Crystal  Space group  System  Theory  Remark  Work function [eV]
TiNbSi  P-62m  (10-10) surface, 17.6 Å film  r2SCAN+D3(BJ)  -  4.18
MnAu3  P63/mmc  (0001) surface, 4.7 Å film  optPBE-vdW  not the ground state  5.03
V5Ru2Fe intermetallic  #139  (100) surface plane, slab thickness = 4.1 Å  r²SCAN  -  4.52
niobium chromium telluride NbCrTe5  #11  (100) surface plane, slab thickness = 8.8 Å  r²SCAN  -  5.02
TiNiGa intermetallic  #189  (10-10) surface plane, slab thickness = 11.6 Å  r²SCAN  -  4.25
Mg2YGa4 intermetallic  #15  (001) surface plane, slab thickness = 8.6 Å  r²SCAN  -  3.87
L12 Pt3In (111) surface  -  slab thickness = 11.5 Å  PBEsol  -  4.97
PdAl3 intermetallic  #62  (100) surface plane, slab thickness = 13.4 Å  HSE06  -  4.05
Au5CuBi4 intermetallic  #79  (110) surface plane, slab thickness = 6.1 Å  r²SCAN  doubtful: the k-mesh, or the interpolation on it, may be too coarse  4.17
silver zinc fluoride Ag2ZnF5  #63  (001) surface plane, slab thickness = 15.9 Å  r²SCAN  -  7.02
WCoPt2 intermetallic  #139  (100) surface plane, slab thickness = 3.8 Å  HSE03  -  5.16
VPt4 intermetallic  #87  (110) surface plane, slab thickness = 13.0 Å  r2SCAN+SOC  -  5.08
Ba2ZnAl2 intermetallic  #71  (010) surface plane, slab thickness = 6.8 Å  r²SCAN  -  2.64
MgYbGa4  P-6m2  (11-20) surface, 6.5 Å film  r²SCAN  doubtful: the cells may differ in a second way, such as a distortion that only some of them made, so their differences needn't come from the stated change  4.09
NiTi  Pnma  (001) surface, 10.1 Å film  HSEsol  -  3.69
Au2Ag3 intermetallic  -  (100)-cut slab, thickness of about 10 Å, with substitution of the outermost Ag by Cd  PBEsol  -  4.55
LaNiGeN (100) surface  #129  slab thickness = 5.7 Å  HSE06  -  2.86
Fe3Ni5 intermetallic  #160  (11-20) surface plane, slab thickness = 6.2 Å  PBEsol  -  4.42
Pd3NiZn2 intermetallic  #65  (010) surface plane, slab thickness = 19.0 Å  PBEsol  -  4.91
Sr5Ga2 intermetallic  #15  (100) surface plane, slab thickness = 9.0 Å  r2SCAN+D3(BJ)  doubtful  2.38
SrPd2InSn intermetallic  -  (100)-cut slab, ≈9-Å-thick layer with the outermost Sn substituted by Ge, indices in the ordered crystal's lattice basis  HSE06  -  3.65
Nb5Cu intermetallic  #123  (110) surface plane, slab thickness = 4.7 Å  r²SCAN  -  4.40
ZrCoZn intermetallic  #189  (10-10) surface plane, slab thickness = 11.7 Å  r²SCAN  -  3.65
Zr2RuPd intermetallic  #123  (110) surface plane, slab thickness = 4.6 Å  v2-sregTM  -  3.82